* orthorhombic LuAlO₃ (lutetium orthoaluminate) (Cmcm): r²SCAN Al–O nearest-neighbor distance 1.74 Å, Lu–O nearest-neighbor distance 2.19 Å
* tetragonal LaIrPH (P4/nmm): r²SCAN plasma energy ħω_p 1.96 eV, rms Fermi velocity ⟨v_F²⟩^(1/2) 3.45 ×10⁵ m/s, figure of merit ρ_0λ 47.4 ×10⁻¹⁶ Ω m², lowest plasma frequency ω_p 1.67 eV, maximum Drude plasma frequency 2.09 eV, ρλ along the most favorable axis 40.4 ×10⁻¹⁶ Ω m²
* C7H10CoN2O11 (P-1): r2SCAN+U+rVV10 net spin moment 0.10 μ_B/atom
* tetragonal YCoPdSi₂ (I-4m2): r²SCAN Co–Si nearest-neighbor distance 2.38 Å, Pd–Si nearest-neighbor distance 2.38 Å, Y–Si nearest-neighbor distance 3.09 Å